Simulation summary

compound & space group & case & theory & remark & work function Φ [eV] \\
\hline
Ga$_4$CuAg & P4/mmm & (101) facet, d$_{slab}$ = 6.8 Å & r2SCAN+rVV10 & doubtful: the cells may differ in a second way, such as a distortion that only some of them made, so their differences needn't come from the stated change & 4.38 \\